Computed values

- InAsS$_{4}$ [P2/m]: DFT (PBE) computed band gap 0.00 eV
- ordered InSe$_{0.5}$S$_{0.5}$ [Cm], two-dimensional (2D) nanosheet, number of layers: 2: SevenNet-l3i5+D3(BJ) (machine-learned potential) cleavage energy 0.28 J/m2
- Fe$_{3}$Ni$_{2}$, (0001)-oriented slab, slab thickness ca. 8 Å, Miller indices {111} referred to the underlying cubic lattice: DFT (PBEsol) density of states within about 0.2 eV of the Fermi level 1.398 states/eV per atom, spin polarisation near the Fermi level -67.62 %, largest spin moment on one atom 3.030 μB
- WNbSi$_{4}$ [C2/m], neutral Si antisite on the W site, 36-atom cell, μ$_{i}$ = μ$_{i}$(pure element): r2SCAN meta-GGA (remark: doubtful: it includes the strain energy of another functional's geometry) formation energy 3.98 eV
- (11$\bar{2}$0) ordered Cd$_{0.5}$Zn$_{0.5}$Se$_{0.5}$Te$_{0.5}$ surface [R3m], film 8.8 angstroms in thickness: HSE06@PBE computed band gap 2.17 eV
- Ti3MoN2 [Imm2], (010) surface, 4.1 Å film: r2SCAN meta-GGA work function 3.29 eV
- Ta2TiC3 [I4/mmm]: DFT (PBEsol) lattice constant a 3.115 Å, lattice constant c 13.18 Å
- ordered NaZn$_{0.5}$Hg$_{0.5}$As [P$\bar{4}$m2]: r2SCAN meta-GGA density 5.791 g/cm³, mean distance to the nearest neighbour 2.819 Å, mean distance from Zn to its 4 nearest neighbours 2.716 Å, mean distance from Hg to its 4 nearest neighbours 2.716 Å
- (11$\bar{2}$0) SrPtAs surface [P6$_{3}$/mmc], film 10.7 angstroms in thickness: PET-OMat-S (machine-learned potential) surface energy 0.79 J/m2
- rock-salt NaBr [Fm-3m], (110) surface, 6.3 Å film: DFT (PBE) (remark: doubtful: it includes the strain energy of another functional's geometry) surface energy 0.27 J/m2; vs measured: NaBr (Fm-3m): surface energy 0.178 J/m² ((001) face, extrapolated to 0 K, cleavage or contact angle)
- AuAg [R$\bar{3}$m], neutral Au antisite on the Ag site, supercell of 32 atoms, under gold-rich conditions: PET-OMAD-S (machine-learned potential) formation energy -0.07 eV
- BiSbTe3 [P2/m], sheet, 2 layers: r2SCAN+D4 ionization energy 4.87 eV
- CdHgSe2 [Pmn21], (110) surface, 11.4 Å film: r2SCAN meta-GGA ionization energy 5.71 eV
- Ga3AlP4 [Pmm2]: DFT (PBE) lattice constant a 3.895 Å, lattice constant b 7.787 Å, lattice constant c 5.501 Å
- HfZr3Ga2 [Fmm2]: DFT-LDA (remark: doubtful: it includes the strain energy of another functional's geometry) energy of mixing from Zr2Ga and Hf2Ga in the I4/mcm structure 2.560 meV/atom
- RuIrO4 [Cmmm], neutral O vacancy (next to 2 Ir and 1 Ru), under -1.5% of biaxial strain in the (100) plane ({110} on the underlying tetragonal axes), 24-atom cell, from the pure elements: SevenNet-l3i5 (machine-learned potential) formation energy 3.11 eV
- ordered In$_{0.5}$Sc$_{0.5}$N [Cm], neutral N vacancy (site 3 of 6), 36-atom cell, μ$_{i}$ = μ$_{i}$(pure element): r2SCAN meta-GGA formation energy 2.68 eV
- ZrSeTe [P3m1], sheet, 1 layer: DFT-LDA density of states within about 0.2 eV of the Fermi level 0.254 states/eV per atom
- AgCuAl$_{3}$ [P3m1]: MACE-MPA-0 (machine-learned potential) formation energy -0.05 eV/atom
- Mg2GeSiN4 [Pc]: DFT (PBEsol) lattice constant a 5.085 Å, lattice constant b 5.386 Å, lattice constant c 8.275 Å
- (110) ordered W$_{0.5}$Mo$_{0.5}$Ge$_{2}$ surface [Cmme], film 8.1 angstroms in thickness: MACE-MPA-0 (machine-learned potential) surface energy 1.58 J/m2
- PtRuPd$_{2}$Ni$_{2}$Si$_{3}$ [Amm2]: MACE-MPA-0 (machine-learned potential) formation energy -0.59 eV/atom
- (100) PtPdSi$_{2}$ surface [Pmn2$_{1}$], film 7.1 angstroms in thickness: AM05 density of states within about 0.2 eV of the Fermi level 0.378 states/eV per atom
- Zr3Ga2 [P4/mbm]: r2SCAN meta-GGA density of states within about 0.2 eV of the Fermi level 1.009 states/eV per atom
- Hf$_{3}$Si$_{3}$N$_{8}$ [R3]: HSE06@PBE computed widest gap near the Fermi level 4.099 eV, computed gap between filled and empty levels 4.099 eV
- (100) AgAl surface [P2/m], film 3.7 angstroms in thickness: PBE+D3 density of states within about 0.2 eV of the Fermi level 0.299 states/eV per atom
- ordered Ba$_{0.5}$Sr$_{0.5}$HfO$_{3}$ [P4/mmm]: SCAN computed band gap 4.18 eV
- (10$\bar{1}$0) ordered Mg$_{0.5}$Zn$_{0.5}$Se surface [P6$_{3}$mc], film 7.2 angstroms in thickness: DFT (PBE) ionization energy 5.93 eV
- ordered BaSr$_{0.5}$Ca$_{1.5}$Hg$_{2}$ [Pm]: MACE-MPA-0 (machine-learned potential) bulk modulus 23 GPa
- 6R-CaSi2 [R-3m], (11-20) surface, 7.8 Å film: PBE+D3 (remark: doubtful: it includes the strain energy of another functional's geometry) surface energy 1.11 J/m2
- ordered Si$_{0.5}$Ge$_{0.375}$Sn$_{0.125}$ [P3m1], Bi incorporated on the Sn sublattice, 1 in every 4 substituted: r2SCAN meta-GGA (remark: doubtful: it includes the strain energy of another functional's geometry) substitution energy 1.04 eV
- (110) silica surface [I$\bar{4}$], film 12.5 angstroms in thickness: HSE06@PBE computed band gap 5.62 eV; vs measured: bulk SiO2 (amorphous): band gap 9.1 eV